First-principles data

Q: What does r²SCAN give for tetragonal calcium nickel zinc phosphide Ca₂Ni₄ZnP₃ [P-4m2]?
A: The shortest Ni–P bond length is 2.23 Å, the shortest Ni–Zn bond length is 2.33 Å and the shortest Ca–P bond length is 2.99 Å.

Q: What does r²SCAN+rVV10 give for Zn2MnTe3 [P3m1]?
A: The shortest Zn–Te bond length is 2.63 Å and the shortest Mn–Te bond length is 2.69 Å.

Task: estimate the r²SCAN result for tetragonal intermetallic La₈RhAu₅ [I-4].
Answer: shortest La–Rh bond length 2.80 Å and shortest La–Au bond length 3.01 Å

Task: estimate the r²SCAN+rVV10 result for rhombohedral cesium samarium plutonium sulfide Cs₃Sm₃PuS₈ [R-3m].
Answer: shortest Pu–S bond length 2.71 Å, shortest Sm–S bond length 2.80 Å and shortest Cs–S bond length 3.49 Å

Task: estimate the r²SCAN+U result for Mn4Ta2O9 [Cc].
Answer: shortest Ta–O bond length 1.88 Å and shortest Mn–O bond length 2.07 Å

Q: What does r²SCAN give for monoclinic intermetallic La₃Ni₂Sn₄ [C2/m]?
A: The shortest Ni–Sn bond length is 2.48 Å, the shortest La–Ni bond length is 3.08 Å and the shortest La–Sn bond length is 3.32 Å.

Task: estimate the r²SCAN result for hexagonal Zr₆BSb₂ [P-62m].
Answer: shortest Zr–B bond length 2.56 Å and shortest Zr–Sb bond length 2.98 Å

Q: What does r²SCAN give for SrMg5In2 [Immm]?
A: The shortest Mg–In bond length is 2.87 Å and the shortest Sr–In bond length is 3.46 Å.

Task: estimate the r²SCAN result for Pu3PN3 [R-3].
Answer: shortest Pu–N bond length 2.25 Å and shortest Pu–P bond length 2.90 Å

Task: estimate the r²SCAN+rVV10 result for triclinic C₁₄H₁₆CoN₆O₄S₂ [P-1].
Answer: shortest C–S bond length 1.63 Å and shortest Co–N bond length 2.06 Å

Q: What does r²SCAN+U give for RbFeCrF6 [C2]?
A: The shortest Cr–F bond length is 1.91 Å, the shortest Fe–F bond length is 2.07 Å and the shortest Rb–F bond length is 2.80 Å.

Task: estimate the r²SCAN+rVV10 result for NdAuSb2 [P4/nmm].
Answer: shortest Au–Sb bond length 2.84 Å, minimum Sb–Sb interatomic distance 3.10 Å and shortest Nd–Sb bond length 3.22 Å

Q: What does r²SCAN+rVV10 give for tetragonal calcium scandium bismuth arsenide Ca₂Sc₂Bi₂As [I4/mmm]?
A: The shortest Sc–As bond length is 2.50 Å, the shortest Ca–As bond length is 2.84 Å and the shortest Ca–Bi bond length is 3.20 Å.

Task: estimate the r²SCAN result for cubic Ca₈N₄Se [F-43m].
Answer: shortest Ca–N bond length 2.46 Å and shortest Ca–Se bond length 2.70 Å

Q: What does r²SCAN+rVV10 give for monoclinic BaGaSbS₄ [P2₁/m]?
A: The shortest Ga–S bond length is 2.20 Å, the shortest Sb–S bond length is 2.47 Å and the shortest Ba–S bond length is 3.05 Å.

Task: estimate the r²SCAN result for orthorhombic niobium vanadium carbide NbV₃C₂ [Imma].
Answer: shortest V–C bond length 1.99 Å and shortest Nb–C bond length 2.13 Å

Task: estimate the r²SCAN result for tetragonal intermetallic ScMgNb [P4/nmm].
Answer: minimum Nb–Nb interatomic distance 2.76 Å, shortest Sc–Nb bond length 3.02 Å and minimum Mg–Mg interatomic distance 3.06 Å

Q: What does r²SCAN give for trigonal intermetallic Sc₃Cu₈Ag [P3m1]?
A: The minimum Cu–Cu interatomic distance is 2.44 Å, the shortest Sc–Cu bond length is 2.78 Å and the shortest Cu–Ag bond length is 2.85 Å.

Q: What does r²SCAN give for SrAg5In [I-4m2]?
A: The shortest Ag–In bond length is 2.78 Å, the minimum Ag–Ag interatomic distance is 2.79 Å and the shortest Sr–Ag bond length is 3.17 Å.

Task: estimate the r²SCAN result for monoclinic intermetallic Pd₅Cu₂Zn₂ [Cm].
Answer: shortest Pd–Cu bond length 2.56 Å, shortest Cu–Zn bond length 2.57 Å and shortest Pd–Zn bond length 2.57 Å

Q: What does r²SCAN+rVV10 give for monoclinic C₁₈H₁₀Cl₂N₂O₄ [P2₁/c]?
A: The shortest H–O bond length is 1.03 Å, the shortest C–H bond length is 1.08 Å, the shortest C–O bond length is 1.23 Å, the shortest C–N bond length is 1.34 Å, the minimum C–C interatomic distance is 1.36 Å and the shortest C–Cl bond length is 1.72 Å.

Q: What does r²SCAN give for monoclinic potassium beryllium indium fluoride KBe₂InF₈ [C2/m]?
A: The shortest Be–F bond length is 1.47 Å, the shortest In–F bond length is 2.06 Å and the shortest K–F bond length is 2.69 Å.

Task: estimate the r²SCAN result for Ca3Pt4Ga2 [C2/m].
Answer: shortest Pt–Ga bond length 2.50 Å and shortest Ca–Pt bond length 2.96 Å

Task: estimate the r²SCAN+rVV10 result for orthorhombic C₃H₆Cl₄N₃O₂P₃ [Cmc2₁].
Answer: shortest C–H bond length 1.09 Å, shortest C–O bond length 1.47 Å, shortest P–N bond length 1.57 Å, shortest P–O bond length 1.58 Å and shortest P–Cl bond length 2.01 Å

Q: What does r²SCAN give for PdPtGe2 [Pmn21]?
A: The shortest Pd–Ge bond length is 2.48 Å and the shortest Pt–Ge bond length is 2.49 Å.

Task: estimate the r²SCAN+U result for Ag5Mn2F12 [C2/m].
Answer: shortest Mn–F bond length 1.82 Å and shortest Ag–F bond length 2.14 Å

Task: estimate the r²SCAN result for NiGa2Se4 [P1].
Answer: shortest Ni–Se bond length 2.38 Å and shortest Ga–Se bond length 2.41 Å

Task: estimate the r²SCAN result for rhombohedral intermetallic Pd₂Pt₂Cu [R-3m].
Answer: shortest Pt–Cu bond length 2.54 Å and shortest Pd–Cu bond length 2.66 Å

Q: What does r²SCAN give for monoclinic CuPS₃ [C2/m]?
A: The shortest P–S bond length is 2.01 Å and the shortest Cu–S bond length is 2.33 Å.

Task: estimate the r²SCAN result for cubic cobalt nickel zinc germanide CoNiZnGe [F-43m].
Answer: shortest Co–Ge bond length 2.49 Å, shortest Co–Zn bond length 2.49 Å and shortest Ni–Zn bond length 2.49 Å

Task: estimate the r²SCAN result for orthorhombic intermetallic YTiAu₆ [Pmm2].
Answer: minimum Au–Au interatomic distance 2.80 Å, shortest Ti–Au bond length 2.83 Å and shortest Y–Au bond length 2.96 Å

Q: What does r²SCAN give for PbMgNpO6 [P-31c]?
A: The shortest Np–O bond length is 2.06 Å, the shortest Mg–O bond length is 2.09 Å and the shortest Pb–O bond length is 2.20 Å.